{"formula": "Ba3MoO6", "sg": "C2/m", "case": "(010) surface, 6.0 Å film", "xc": "BEEF-vdW", "conduction band minimum below the vacuum level [eV]": 2.6}
{"formula": "Mo2S2SeTe", "case": "sheet", "xc": "HSE", "remark": "doubtful", "conduction band minimum below the vacuum level [eV]": 3.5}
{"formula": "LaScO3", "sg": "P-6m2", "case": "(11-20) surface, 17.8 Å film", "xc": "r²SCAN", "conduction band minimum below the vacuum level [eV]": 4.0}
{"formula": "MgSnN2", "sg": "Pna21", "case": "(100) surface, 5.9 Å film", "xc": "GGA-PBEsol", "conduction band minimum below the vacuum level [eV]": 4.4}
{"formula": "In2ZrTe3", "sg": "C2/m, #12", "case": "(010) facet, 12.8 Å thick film", "xc": "HSEsol", "conduction band minimum below the vacuum level [eV]": 4.3}
{"formula": "AcZn2VN4", "sg": "I-42m, #121", "case": "(100) facet, 8.0 Å thick film", "xc": "r²SCAN", "conduction band minimum below the vacuum level [eV]": 4.4}
{"formula": "Tl2ReCl2Br4", "sg": "C2/m, #12", "case": "(001) facet, 11.8 Å thick film", "xc": "HSE", "remark": "not the ground state", "conduction band minimum below the vacuum level [eV]": 4.3}
{"formula": "Ba2NiF6", "sg": "P-3m1", "case": "(10-10) surface, 9.9 Å film", "xc": "SOGGA", "conduction band minimum below the vacuum level [eV]": 2.2}
{"formula": "Rb3Mn2Br7", "sg": "I4/mmm, #139", "case": "(100) facet, 7.9 Å thick film", "xc": "HISS", "remark": "not the ground state", "conduction band minimum below the vacuum level [eV]": 2.3}
{"formula": "Pb2CdSeTe2", "sg": "Imm2, #44", "case": "(010) facet, 12.4 Å thick film", "xc": "DFT-LDA", "conduction band minimum below the vacuum level [eV]": 4.5}
{"formula": "KLi2As", "sg": "Pmmn, #59", "case": "(010) facet, 9.9 Å thick film", "xc": "r²SCAN", "conduction band minimum below the vacuum level [eV]": 1.8}
{"formula": "Li2TeF6", "sg": "P-31m", "case": "(10-10) surface, 13.1 Å film", "xc": "HSEsol", "conduction band minimum below the vacuum level [eV]": 2.0}
{"formula": "YSI", "sg": "Pmmn, #59", "case": "sheet, 2 layers thick", "xc": "HSE06+D3", "conduction band minimum below the vacuum level [eV]": 3.5}
{"formula": "Ga5PAs3Sb", "sg": "R3m, #160", "case": "(11-20) facet, 8.1 Å thick film", "xc": "r²SCAN", "conduction band minimum below the vacuum level [eV]": 3.9}
{"formula": "K2SCl4Br2", "sg": "I4/m, #87", "case": "(101) facet, 17.0 Å thick film", "xc": "HSE", "conduction band minimum below the vacuum level [eV]": 4.0}
{"formula": "CsScMnBr6", "sg": "P312, #149", "case": "(11-20) facet, 13.6 Å thick film", "xc": "HSE", "conduction band minimum below the vacuum level [eV]": 3.3}
{"formula": "HfSn2SiO8", "sg": "Immm", "case": "(001) surface, 10.0 Å film", "xc": "r2SCAN+D3(BJ)", "conduction band minimum below the vacuum level [eV]": 5.0}
{"formula": "SrSb2", "sg": "P21/m", "case": "(110) surface, 6.4 Å film", "xc": "r²SCAN", "conduction band minimum below the vacuum level [eV]": 4.0}
{"formula": "LiCNS", "sg": "Pnma, #62", "case": "(010) facet, 3.6 Å thick film", "xc": "N12-SX", "conduction band minimum below the vacuum level [eV]": 1.4}
{"formula": "BiInSb2Te6", "case": "sheet", "xc": "r²SCAN", "remark": "doubtful", "conduction band minimum below the vacuum level [eV]": 4.8}
{"formula": "CsRbPdS2", "sg": "Imm2, #44", "case": "(100) facet, 11.0 Å thick film", "xc": "mTASK", "conduction band minimum below the vacuum level [eV]": 1.0}
{"formula": "cadmium bromide", "sg": "R-3m, #166", "case": "sheet, 3 layers thick", "xc": "DFT-LDA", "conduction band minimum below the vacuum level [eV]": 4.0}
{"formula": "Cd2SnGeP4", "sg": "I-4, #82", "case": "(100) facet, 14.5 Å thick film", "xc": "GGA-PBEsol", "conduction band minimum below the vacuum level [eV]": 4.1}
{"formula": "Si2GeSn", "sg": "P2/m, #10", "case": "(100) facet, H-terminated 20.0 Å slab", "xc": "r2SCAN+rVV10", "conduction band minimum below the vacuum level [eV]": 4.0}
{"formula": "ScBi2SbSe6", "sg": "Cm", "case": "sheet, 2 layers", "xc": "HSE06+D3", "remark": "doubtful", "conduction band minimum below the vacuum level [eV]": 5.1}
{"formula": "Ge5Si", "sg": "P21/m", "case": "(100) surface, 13.8 Å film, hydrogen-capped", "xc": "r²SCAN", "conduction band minimum below the vacuum level [eV]": 3.5}
{"formula": "CdSe", "sg": "Pmmn", "case": "(100) surface, 4.3 Å film", "xc": "HSE", "conduction band minimum below the vacuum level [eV]": 3.7, "experimental value": "CdSe (hexagonal, P63mc): electron affinity 4.95 eV"}
{"formula": "InNbO3", "case": "neutral Nb-site vacancy in a sheet, 30-atom simulation cell", "xc": "r²SCAN", "remark": "doubtful", "conduction band minimum below the vacuum level [eV]": 4.5}
{"formula": "SrAg2GeS4", "sg": "I222, #23", "case": "(001) facet, 7.6 Å thick film", "xc": "GGA-PBEsol", "conduction band minimum below the vacuum level [eV]": 3.8}
{"formula": "BaCa2Br6", "sg": "P-31m", "case": "(11-20) surface, 3.7 Å film", "xc": "r2SCAN+D3(BJ)+SOC", "conduction band minimum below the vacuum level [eV]": 2.1}
{"formula": "In2S2Se", "sg": "C2/c, #15", "case": "(001) facet, 6.0 Å thick film", "xc": "DFT-LDA", "conduction band minimum below the vacuum level [eV]": 5.1}
{"formula": "AcHO2", "sg": "P21, #4", "case": "(100) facet, 12.7 Å thick film", "xc": "MS2", "conduction band minimum below the vacuum level [eV]": 1.2}